{"formula": "GaN–a-Zr0.9Sc0.1O1.95 interface", "xc": "r²SCAN with hybrid band edges", "remark": "a learned potential made the glass; this method failed a lab check: barrier for electrons", "ΔE_c (barrier for electrons) [eV]": 1.32}
{"formula": "HoHg(110) [Pm-3m]/Sr2GeSe4(010) [Ama2]", "xc": "r²SCAN+rVV10 with HSE06 band edges", "remark": "this method failed a lab check: a barrier's change between two metals on one substrate; 4f levels left out", "Schottky barrier height for electrons [eV]": 0.133, "Schottky barrier height for holes [eV]": 2.50}
{"formula": "Pm-3m RbAu(110) on Pm-3m BaSnO3(110)", "xc": "r²SCAN+rVV10", "ideal work of separation (W_sep) [J m⁻²]": 1.16, "shortest distance across the interface [Å]": 2.76, "dipole-induced potential shift at the interface [eV]": -2.01}
{"formula": "MgSe(100) [Fm-3m] on top of BaSnO3(100) [Pm-3m]", "xc": "r²SCAN+rVV10", "ideal work of separation (W_sep) [J m⁻²]": 0.950, "shortest distance across the interface [Å]": 2.09, "dipole-induced potential shift at the interface [eV]": 1.00}
{"formula": "single-layer GaS/Cu(100)", "xc": "r²SCAN+rVV10", "energy per unit area to separate the interface into unrelaxed slabs [J m⁻²]": 0.698, "interlayer distance [Å]": 2.29, "WF of the contact [eV]": 4.65, "sheet-induced vacuum level shift [eV]": -0.510}
{"formula": "Y(0001) in contact with Ti2N(110)", "xc": "r²SCAN+rVV10", "separation work [J m⁻²]": 2.64, "effective work of adhesion min(W_sep, 2γ_metal) [J m⁻²]": 2.42, "equilibrium contact angle [degrees]": 0, "interfacial distance [Å]": 1.99}
{"formula": "Au(111) [Fm-3m] on top of SrO2(001) [I4/mmm]", "xc": "r²SCAN+rVV10", "shortest distance across the interface [Å]": 2.86, "dipole-induced potential shift at the interface [eV]": 0.932}
{"formula": "Ni(001) on KCl(110) (rock salt structure)", "xc": "r²SCAN+rVV10", "interfacial distance [Å]": 2.25}
{"formula": "I4/mmm MoSi2(101) on P3m1 CuScS2(11-20)", "xc": "r²SCAN+rVV10", "shortest distance across the interface [Å]": 2.21, "dipole-induced potential shift at the interface [eV]": 0.914}
{"formula": "GaP/GaAs1−xPx (x = 0.625) heterojunction (substrate: Al0.5Ga0.5P(001))", "xc": "HSE06 with spin–orbit coupling", "ΔE_c (GaAs0.375P0.625 relative to GaP) [eV]": 0.0297, "ΔE_v (GaP relative to GaAs0.375P0.625) [eV]": -0.292, "calculated energy gap of GaP [eV]": 2.18, "calculated energy gap of GaAs0.375P0.625 [eV]": 1.92}
{"formula": "P63/mmc Sc2O2S(0001) on P63/mmc MoTe2(0001)", "xc": "r²SCAN+rVV10 with HSE06 band edges", "ΔE_v (Sc2O2S relative to MoTe2) [eV]": -0.524, "ΔE_c (Sc2O2S relative to MoTe2) [eV]": 1.51}
{"formula": "Rb2PtS2(011) [Immm] with a NaCl(100) [Fm-3m] overlayer, lattice match 3", "xc": "r²SCAN+rVV10 with HSE06 band edges", "ΔE_v (NaCl relative to Rb2PtS2) [eV]": -3.80, "ΔE_c (NaCl relative to Rb2PtS2) [eV]": 0.471}
{"formula": "WB2(0001) [P63/mmc] on top of Cu2CdSnTe4(001) [I-42m]", "xc": "r²SCAN+rVV10", "shortest distance across the interface [Å]": 2.61, "dipole-induced potential shift at the interface [eV]": 0.601}
{"formula": "P-421c Pd4Se(001) on F-43m SiC(110)", "xc": "r²SCAN+rVV10", "remark": "this method failed a lab check: work of separation", "ideal work of separation (W_sep) [J m⁻²]": 3.46}
{"formula": "TiO2(101) [I41/amd] on top of K2SO4(010) [Pnma]", "xc": "r²SCAN+rVV10", "ideal work of separation (W_sep) [J m⁻²]": 0.730, "shortest distance across the interface [Å]": 2.09, "dipole-induced potential shift at the interface [eV]": 1.29}
{"formula": "Im-3m Na(110) on Pbcn CaB2O4(001)", "xc": "r²SCAN+rVV10", "shortest distance across the interface [Å]": 2.44, "dipole-induced potential shift at the interface [eV]": 1.14}
{"formula": "Co2Si(101) [Pnma] on top of Ge4As2Te7(0001) [R-3m]", "xc": "r²SCAN+rVV10", "shortest distance across the interface [Å]": 2.40, "dipole-induced potential shift at the interface [eV]": 0.258}
{"formula": "LiCl(100) [Fm-3m] on top of CsPbCl3(100) [Pm-3m]", "xc": "r²SCAN+rVV10", "ideal work of separation (W_sep) [J m⁻²]": 0.252, "shortest distance across the interface [Å]": 2.45, "dipole-induced potential shift at the interface [eV]": 0.350}
{"formula": "Nb3B2(100) [P4/mbm] on top of Nb2Se3(10-1) [P21/m]", "xc": "r²SCAN+rVV10", "ideal work of separation (W_sep) [J m⁻²]": 1.86, "shortest distance across the interface [Å]": 2.57, "contact potential difference Φ(Nb3B2) − Φ(Nb2Se3) [eV]": -0.888}
{"formula": "Mg4TiN4", "sg": "No. 2", "case": "(10-1) slab", "xc": "HSE06, as a correction to r²SCAN", "ionisation energy calculated with HSE06 [eV]": 4.77, "HSE06 electron affinity [eV]": 1.99}
{"formula": "P4/nmm HfSiS(001) on Cmcm BaCu4S3(021)", "xc": "r²SCAN+rVV10", "shortest distance across the interface [Å]": 2.29, "dipole-induced potential shift at the interface [eV]": 0.405}
{"formula": "MgAg(110) [Pm-3m] on top of SiGe(110) [F-43m]", "xc": "r²SCAN+rVV10", "shortest distance across the interface [Å]": 2.57, "dipole-induced potential shift at the interface [eV]": -0.736}
{"formula": "I4/mmm Rb2HgO2(001) on Pn-3m Cu2O(110)", "xc": "r²SCAN+rVV10", "ideal work of separation (W_sep) [J m⁻²]": 0.992, "shortest distance across the interface [Å]": 1.81, "dipole-induced potential shift at the interface [eV]": -4.61}
{"formula": "BiTaO4(010) [Pnna] with a BaNiO3(10-10) [P63/mmc] overlayer", "xc": "r²SCAN+rVV10 with HSE06 band edges", "ΔE_v (BaNiO3 relative to BiTaO4) [eV]": -0.432, "ΔE_c (BaNiO3 relative to BiTaO4) [eV]": -1.45}